Calculated properties

- Ta8Ni (No. 139): PET-OMat-S (machine-learned potential) heat of formation 0.0 eV/atom
- Ba2InO4 (No. 139): mBEEF (remark: doubtful: it includes the strain energy of another functional's geometry) heat of formation -2.3 eV/atom
- Ni3Ag6In2 (No. 12): HSE06 heat of formation 0.1 eV/atom
- Lu12AsPS8 (No. 38): r²SCAN+rVV10 heat of formation -1.9 eV/atom
- BaSr8Ca4 (No. 87): PBEsol heat of formation 0.0 eV/atom
- InSnI3 (C2/m): HSE06 heat of formation -0.6 eV/atom
- BaLa2O2 (No. 139): WC (remark: doubtful: it relaxed to a cell whose proportions differ from the given one's by over 8%) heat of formation -2.2 eV/atom
- CoPdPt2Se6 (No. 148): r2SCAN heat of formation -0.3 eV/atom
- NbV2Ga2 (C2/m): PBEsol heat of formation -0.2 eV/atom
- Ba4Sr4Ca5 (No. 87): AM05 (remark: doubtful: it includes the strain energy of another functional's geometry) heat of formation 0.1 eV/atom
- ZnBr2 (zinc dibromide) (No. 122): r2SCAN heat of formation -1.2 eV/atom [measured: ZnBr2 (I41/acd): formation enthalpy -328.7 kJ/mol (298 K)]
- YbAgBi (No. 186): r2SCAN (remark: doubtful) heat of formation -0.6 eV/atom
- Ca4CdAu3Zn8 (No. 8): AM05 (remark: doubtful: it includes the strain energy of another functional's geometry) heat of formation -0.3 eV/atom
- Ti4Ir3 (No. 176): r2SCAN heat of formation -0.8 eV/atom
- BaSrGeS4 (No. 11): LDA (remark: doubtful: it includes the strain energy of another functional's geometry) heat of formation -1.6 eV/atom
- Sc2Te3 (scandium sesquitelluride) (No. 70): MACE-MPA-0 (machine-learned potential) heat of formation -1.3 eV/atom